{"compound": "MgZn3S4", "space_group": "Pm, no. 6", "system": "holes in the valence band", "method": "r2SCAN + spin-orbit coupling", "absolute Seebeck coefficient S(T = 300 K) at doping level N = 1e+18 cm⁻³ [uV/K]": 576, "absolute Seebeck coefficient S(T = 300 K) at doping level N = 1e+19 cm⁻³ [uV/K]": 381, "absolute Seebeck coefficient S(T = 300 K) at doping level N = 1e+20 cm⁻³ [uV/K]": 202, "absolute Seebeck coefficient S(T = 300 K) at doping level N = 1e+21 cm⁻³ [uV/K]": 75}
{"compound": "rubidium disilicate (Rb2Si2O5)", "space_group": "C2/c, no. 15", "system": "holes in the valence band", "method": "r2SCAN + spin-orbit coupling", "remark": "The holes are so heavy that they may hop rather than move in bands, which the calculation assumes", "absolute Seebeck coefficient S(T = 300 K) at doping level N = 1e+18 cm⁻³ [uV/K]": 709, "absolute Seebeck coefficient S(T = 300 K) at doping level N = 1e+19 cm⁻³ [uV/K]": 510, "absolute Seebeck coefficient S(T = 300 K) at doping level N = 1e+20 cm⁻³ [uV/K]": 312, "absolute Seebeck coefficient S(T = 300 K) at doping level N = 1e+21 cm⁻³ [uV/K]": 116}
{"compound": "aurous iodide (AuI)", "space_group": "P42/ncm, no. 138", "system": "holes in the valence band", "method": "r2SCAN + spin-orbit coupling", "absolute Seebeck coefficient S(T = 300 K) at doping level N = 1e+18 cm⁻³ [uV/K]": 407, "absolute Seebeck coefficient S(T = 300 K) at doping level N = 1e+19 cm⁻³ [uV/K]": 216, "absolute Seebeck coefficient S(T = 300 K) at doping level N = 1e+20 cm⁻³ [uV/K]": 73, "absolute Seebeck coefficient S(T = 300 K) at doping level N = 1e+21 cm⁻³ [uV/K]": 58}
{"compound": "Ruddlesden-Popper distrontium stannate", "space_group": "I4/mmm, no. 139", "system": "holes in the valence band", "method": "r2SCAN + spin-orbit coupling", "absolute Seebeck coefficient S(T = 300 K) at doping level N = 1e+18 cm⁻³ [uV/K]": 642, "absolute Seebeck coefficient S(T = 300 K) at doping level N = 1e+19 cm⁻³ [uV/K]": 444, "absolute Seebeck coefficient S(T = 300 K) at doping level N = 1e+20 cm⁻³ [uV/K]": 252, "absolute Seebeck coefficient S(T = 300 K) at doping level N = 1e+21 cm⁻³ [uV/K]": 87}
{"compound": "Ca2Bi", "space_group": "I4/mmm, no. 139", "system": "negative charge carriers (e⁻)", "method": "r2SCAN + spin-orbit coupling", "remark": "The undoped crystal's own electrons and holes change the coefficient by 10 μV/K or more up to 10¹⁹ per cm³ at 300 K, up to 10²⁰ at 600 K and up to 10²⁰ at 900 K, and the second set's often at heavier doping and lower temperature too. Those values hang on the gap, and on giving electrons and holes the same relaxation time. r2SCAN usually makes a gap too narrow. HSE06 gives these bands a gap of 0.44 eV", "absolute Seebeck coefficient S(T = 300 K) at doping level N = 1e+18 cm⁻³ [uV/K]": -98, "absolute Seebeck coefficient S(T = 300 K) at doping level N = 1e+19 cm⁻³ [uV/K]": -222, "absolute Seebeck coefficient S(T = 300 K) at doping level N = 1e+20 cm⁻³ [uV/K]": -139, "absolute Seebeck coefficient S(T = 300 K) at doping level N = 1e+21 cm⁻³ [uV/K]": -23}
{"compound": "Sr2ZnMoO6", "space_group": "Fm-3m", "system": "holes", "method": "r2SCAN + spin-orbit coupling", "absolute Seebeck coefficient S(T = 300 K) at doping level N = 1e+18 cm⁻³ [uV/K]": 732, "absolute Seebeck coefficient S(T = 300 K) at doping level N = 1e+19 cm⁻³ [uV/K]": 534, "absolute Seebeck coefficient S(T = 300 K) at doping level N = 1e+20 cm⁻³ [uV/K]": 336, "absolute Seebeck coefficient S(T = 300 K) at doping level N = 1e+21 cm⁻³ [uV/K]": 142}
{"compound": "Mg4ZnSe5", "space_group": "R3m, no. 160", "system": "holes in the valence band", "method": "r2SCAN + spin-orbit coupling", "absolute Seebeck coefficient S(T = 300 K) at doping level N = 1e+18 cm⁻³ [uV/K]": 458, "absolute Seebeck coefficient S(T = 300 K) at doping level N = 1e+19 cm⁻³ [uV/K]": 262, "absolute Seebeck coefficient S(T = 300 K) at doping level N = 1e+20 cm⁻³ [uV/K]": 104, "absolute Seebeck coefficient S(T = 300 K) at doping level N = 1e+21 cm⁻³ [uV/K]": 38}
{"compound": "NaNbO2", "space_group": "P63/mmc, no. 194", "system": "holes in the valence band", "method": "r2SCAN + spin-orbit coupling", "absolute Seebeck coefficient S(T = 300 K) at doping level N = 1e+18 cm⁻³ [uV/K]": 457, "absolute Seebeck coefficient S(T = 300 K) at doping level N = 1e+19 cm⁻³ [uV/K]": 263, "absolute Seebeck coefficient S(T = 300 K) at doping level N = 1e+20 cm⁻³ [uV/K]": 102, "absolute Seebeck coefficient S(T = 300 K) at doping level N = 1e+21 cm⁻³ [uV/K]": 28}
{"compound": "Ba2OTe", "space_group": "P4/nmm, no. 129", "system": "holes in the valence band", "method": "HSE06 + spin-orbit coupling", "absolute Seebeck coefficient S(T = 300 K) at doping level N = 1e+18 cm⁻³ [uV/K]": 548, "absolute Seebeck coefficient S(T = 300 K) at doping level N = 1e+19 cm⁻³ [uV/K]": 352, "absolute Seebeck coefficient S(T = 300 K) at doping level N = 1e+20 cm⁻³ [uV/K]": 172, "absolute Seebeck coefficient S(T = 300 K) at doping level N = 1e+21 cm⁻³ [uV/K]": 52}
{"compound": "ZnBe2S3", "space_group": "Fdd2", "system": "electrons", "method": "r2SCAN + spin-orbit coupling", "absolute Seebeck coefficient S(T = 300 K) at doping level N = 1e+18 cm⁻³ [uV/K]": -396, "absolute Seebeck coefficient S(T = 300 K) at doping level N = 1e+19 cm⁻³ [uV/K]": -212, "absolute Seebeck coefficient S(T = 300 K) at doping level N = 1e+20 cm⁻³ [uV/K]": -102, "absolute Seebeck coefficient S(T = 300 K) at doping level N = 1e+21 cm⁻³ [uV/K]": -31}
{"compound": "CsCO2N5", "space_group": "C2/c, no. 15", "system": "negative charge carriers (e⁻)", "method": "r2SCAN + spin-orbit coupling", "remark": "The electrons are so heavy that they may hop rather than move in bands, which the calculation assumes", "absolute Seebeck coefficient S(T = 300 K) at doping level N = 1e+18 cm⁻³ [uV/K]": -805, "absolute Seebeck coefficient S(T = 300 K) at doping level N = 1e+19 cm⁻³ [uV/K]": -607, "absolute Seebeck coefficient S(T = 300 K) at doping level N = 1e+20 cm⁻³ [uV/K]": -409, "absolute Seebeck coefficient S(T = 300 K) at doping level N = 1e+21 cm⁻³ [uV/K]": -218}
{"compound": "YAl3N4", "space_group": "Cm, no. 8", "system": "holes in the valence band", "method": "HSE06 + spin-orbit coupling", "absolute Seebeck coefficient S(T = 300 K) at doping level N = 1e+18 cm⁻³ [uV/K]": 686, "absolute Seebeck coefficient S(T = 300 K) at doping level N = 1e+19 cm⁻³ [uV/K]": 488, "absolute Seebeck coefficient S(T = 300 K) at doping level N = 1e+20 cm⁻³ [uV/K]": 290, "absolute Seebeck coefficient S(T = 300 K) at doping level N = 1e+21 cm⁻³ [uV/K]": 99}
{"compound": "SrLa2Ta2N6", "space_group": "I4/mmm", "system": "holes", "method": "HSE06 + spin-orbit coupling", "absolute Seebeck coefficient S(T = 300 K) at doping level N = 1e+18 cm⁻³ [uV/K]": 520, "absolute Seebeck coefficient S(T = 300 K) at doping level N = 1e+19 cm⁻³ [uV/K]": 322, "absolute Seebeck coefficient S(T = 300 K) at doping level N = 1e+20 cm⁻³ [uV/K]": 131, "absolute Seebeck coefficient S(T = 300 K) at doping level N = 1e+21 cm⁻³ [uV/K]": 35}
{"compound": "InGeO3", "space_group": "C2/c, no. 15", "system": "negative charge carriers (e⁻)", "method": "HSE06 + spin-orbit coupling", "absolute Seebeck coefficient S(T = 300 K) at doping level N = 1e+18 cm⁻³ [uV/K]": -635, "absolute Seebeck coefficient S(T = 300 K) at doping level N = 1e+19 cm⁻³ [uV/K]": -437, "absolute Seebeck coefficient S(T = 300 K) at doping level N = 1e+20 cm⁻³ [uV/K]": -241, "absolute Seebeck coefficient S(T = 300 K) at doping level N = 1e+21 cm⁻³ [uV/K]": -79}
{"compound": "TlBe2F5", "space_group": "C2/c, no. 15", "system": "holes in the valence band", "method": "r2SCAN + spin-orbit coupling", "absolute Seebeck coefficient S(T = 300 K) at doping level N = 1e+18 cm⁻³ [uV/K]": 785, "absolute Seebeck coefficient S(T = 300 K) at doping level N = 1e+19 cm⁻³ [uV/K]": 586, "absolute Seebeck coefficient S(T = 300 K) at doping level N = 1e+20 cm⁻³ [uV/K]": 388, "absolute Seebeck coefficient S(T = 300 K) at doping level N = 1e+21 cm⁻³ [uV/K]": 190}
{"compound": "Na3BeAlSi2O8", "space_group": "P21212, no. 18", "system": "holes in the valence band", "method": "HSE06 + spin-orbit coupling", "absolute Seebeck coefficient S(T = 300 K) at doping level N = 1e+18 cm⁻³ [uV/K]": 803, "absolute Seebeck coefficient S(T = 300 K) at doping level N = 1e+19 cm⁻³ [uV/K]": 605, "absolute Seebeck coefficient S(T = 300 K) at doping level N = 1e+20 cm⁻³ [uV/K]": 406, "absolute Seebeck coefficient S(T = 300 K) at doping level N = 1e+21 cm⁻³ [uV/K]": 203}
{"compound": "Sb4O5Cl2", "space_group": "P21/c, no. 14", "system": "negative charge carriers (e⁻)", "method": "r2SCAN + spin-orbit coupling", "absolute Seebeck coefficient S(T = 300 K) at doping level N = 1e+18 cm⁻³ [uV/K]": -518, "absolute Seebeck coefficient S(T = 300 K) at doping level N = 1e+19 cm⁻³ [uV/K]": -324, "absolute Seebeck coefficient S(T = 300 K) at doping level N = 1e+20 cm⁻³ [uV/K]": -155, "absolute Seebeck coefficient S(T = 300 K) at doping level N = 1e+21 cm⁻³ [uV/K]": -55}
{"compound": "2H-LiNbS2", "space_group": "P63/mmc", "system": "electrons", "method": "r2SCAN + spin-orbit coupling", "remark": "The undoped crystal's own electrons and holes change the coefficient by 10 μV/K or more up to 10¹⁹ per cm³ at 900 K, and the second set's often at heavier doping and lower temperature too. Those values hang on the gap, and on giving electrons and holes the same relaxation time. r2SCAN usually makes a gap too narrow. HSE06 gives these bands a gap of 1.13 eV", "absolute Seebeck coefficient S(T = 300 K) at doping level N = 1e+18 cm⁻³ [uV/K]": -583, "absolute Seebeck coefficient S(T = 300 K) at doping level N = 1e+19 cm⁻³ [uV/K]": -386, "absolute Seebeck coefficient S(T = 300 K) at doping level N = 1e+20 cm⁻³ [uV/K]": -198, "absolute Seebeck coefficient S(T = 300 K) at doping level N = 1e+21 cm⁻³ [uV/K]": -69}
{"compound": "Nb5Ga13", "space_group": "Cmmm, no. 65", "system": "holes in the valence band", "method": "r2SCAN + spin-orbit coupling", "remark": "The undoped crystal's own electrons and holes change the coefficient by 10 μV/K or more up to 10²¹ per cm³ at 300 K, up to 10²¹ at 600 K and up to 10²¹ at 900 K, and the second set's often at heavier doping and lower temperature too. Those values hang on the overlap, and on giving electrons and holes the same relaxation time. HSE06 gives these bands no gap", "absolute Seebeck coefficient S(T = 300 K) at doping level N = 1e+18 cm⁻³ [uV/K]": 11, "absolute Seebeck coefficient S(T = 300 K) at doping level N = 1e+19 cm⁻³ [uV/K]": 11, "absolute Seebeck coefficient S(T = 300 K) at doping level N = 1e+20 cm⁻³ [uV/K]": 11, "absolute Seebeck coefficient S(T = 300 K) at doping level N = 1e+21 cm⁻³ [uV/K]": 11}
{"compound": "strontium hafnium oxide (SrHfO3)", "space_group": "Imma, no. 74", "system": "negative charge carriers (e⁻)", "method": "r2SCAN + spin-orbit coupling", "absolute Seebeck coefficient S(T = 300 K) at doping level N = 1e+18 cm⁻³ [uV/K]": -451, "absolute Seebeck coefficient S(T = 300 K) at doping level N = 1e+19 cm⁻³ [uV/K]": -257, "absolute Seebeck coefficient S(T = 300 K) at doping level N = 1e+20 cm⁻³ [uV/K]": -97, "absolute Seebeck coefficient S(T = 300 K) at doping level N = 1e+21 cm⁻³ [uV/K]": -41}
{"compound": "CaGa2TeO6", "space_group": "C2/c, no. 15", "system": "negative charge carriers (e⁻)", "method": "r2SCAN + spin-orbit coupling", "absolute Seebeck coefficient S(T = 300 K) at doping level N = 1e+18 cm⁻³ [uV/K]": -645, "absolute Seebeck coefficient S(T = 300 K) at doping level N = 1e+19 cm⁻³ [uV/K]": -447, "absolute Seebeck coefficient S(T = 300 K) at doping level N = 1e+20 cm⁻³ [uV/K]": -252, "absolute Seebeck coefficient S(T = 300 K) at doping level N = 1e+21 cm⁻³ [uV/K]": -69}
{"compound": "tellurium(VI) oxide (TeO3)", "space_group": "Pnna, no. 52", "system": "negative charge carriers (e⁻)", "method": "r2SCAN + spin-orbit coupling", "absolute Seebeck coefficient S(T = 300 K) at doping level N = 1e+18 cm⁻³ [uV/K]": -389, "absolute Seebeck coefficient S(T = 300 K) at doping level N = 1e+19 cm⁻³ [uV/K]": -200, "absolute Seebeck coefficient S(T = 300 K) at doping level N = 1e+20 cm⁻³ [uV/K]": -63}
{"compound": "LaP7", "space_group": "P21/c", "system": "holes", "method": "r2SCAN + spin-orbit coupling", "remark": "The undoped crystal's own electrons and holes change the coefficient by 10 μV/K or more up to 10¹⁹ per cm³ at 900 K, and the second set's often at heavier doping and lower temperature too. Those values hang on the gap, and on giving electrons and holes the same relaxation time. r2SCAN usually makes a gap too narrow. HSE06 gives these bands a gap of 1.43 eV", "absolute Seebeck coefficient S(T = 300 K) at doping level N = 1e+18 cm⁻³ [uV/K]": 652, "absolute Seebeck coefficient S(T = 300 K) at doping level N = 1e+19 cm⁻³ [uV/K]": 454, "absolute Seebeck coefficient S(T = 300 K) at doping level N = 1e+20 cm⁻³ [uV/K]": 261, "absolute Seebeck coefficient S(T = 300 K) at doping level N = 1e+21 cm⁻³ [uV/K]": 87}
{"compound": "Mg3Nb2O8", "space_group": "Cmce, no. 64", "system": "negative charge carriers (e⁻)", "method": "r2SCAN + spin-orbit coupling", "absolute Seebeck coefficient S(T = 300 K) at doping level N = 1e+18 cm⁻³ [uV/K]": -676, "absolute Seebeck coefficient S(T = 300 K) at doping level N = 1e+19 cm⁻³ [uV/K]": -478, "absolute Seebeck coefficient S(T = 300 K) at doping level N = 1e+20 cm⁻³ [uV/K]": -282, "absolute Seebeck coefficient S(T = 300 K) at doping level N = 1e+21 cm⁻³ [uV/K]": -107}